Computed values

Formula & Space group & Theory & Result \\
\hline
tetragonal SrAuGe$_3$ & I4mm, #107 & r²SCAN & maximum ρλ over the transport axes 59.9 ×10⁻¹⁶ Ω m² \\
tetragonal BaRuSnP & P4/nmm, #129 & r2SCAN+rVV10 & maximum ρλ over the transport axes 110 ×10⁻¹⁶ Ω m² \\
orthorhombic Pd$_4$Cu$_3$Au & Pmma, #51 & r²SCAN & maximum ρλ over the transport axes 15.7 ×10⁻¹⁶ Ω m² \\
Mg2NiPdGa4 & Amm2 & r²SCAN & maximum ρλ over the transport axes 17.9 ×10⁻¹⁶ Ω m² \\
orthorhombic Sc$_4$GeC$_2$ & Cmcm, #63 & r²SCAN & maximum ρλ over the transport axes 77.9 ×10⁻¹⁶ Ω m²; transport spin polarization 10 % \\
trigonal CaNi$_6$B$_4$ & P-3m1, #164 & r²SCAN & maximum ρλ over the transport axes 17.1 ×10⁻¹⁶ Ω m² \\
orthorhombic LaNi$_2$GaN & Cmcm, #63 & r²SCAN & maximum ρλ over the transport axes 22.5 ×10⁻¹⁶ Ω m² \\
La5SbSe4 & I4/mmm & r2SCAN+rVV10 & maximum ρλ over the transport axes 21.5 ×10⁻¹⁶ Ω m² \\
orthorhombic Zr$_3$AgO & Cmcm, #63 & r²SCAN & maximum ρλ over the transport axes 39.3 ×10⁻¹⁶ Ω m² \\
Mg8Pt6Sb & R-3 & r²SCAN & maximum ρλ over the transport axes 23.8 ×10⁻¹⁶ Ω m² \\
tetragonal Cu$_4$Au$_4$Al$_3$ & I4/mmm, #139 & r²SCAN & maximum ρλ over the transport axes 24.2 ×10⁻¹⁶ Ω m² \\
orthorhombic PrRe$_4$Si$_2$ & Cmmm, #65 & r²SCAN & maximum ρλ over the transport axes 34.2 ×10⁻¹⁶ Ω m² \\